At the rev-vdW-DF2//r2SCAN+rVV10 level, a neutral S atom on P's site in H-covered 2×2 InP(001) surface (1 H/dimer, cell area 1.39 nm²) (remark: r2SCAN+rVV10 missed its lab check) shows a segregation energy from the ninth atomic layer to the third atomic layer (negative if favourable) of -0.33 eV, a segregation energy from the ninth atomic layer to the fifth atomic layer (negative if favourable) of -0.12 eV and a segregation energy from the ninth atomic layer to the seventh atomic layer (negative if favourable) of -0.06 eV.
At the HSE06-D3(BJ)//r2SCAN+rVV10 level, a neutral Be atom on Ga's site in clean GaAs(001)-c(4×4)β (1.28 nm² cell) (remark: r2SCAN+rVV10 missed its lab check) shows a segregation energy from the ninth atomic layer to the third atomic layer (negative if favourable) of -0.34 eV.